Simulation summary

CuPt-ordered InGaAs2 (space group R3m) | PBEsol | mean atomic volume 25.5 Å³ per atom
H2ZrMoO6 (space group R-3) | HSE06@PBE | theoretical lowest direct bandgap 3.588 eV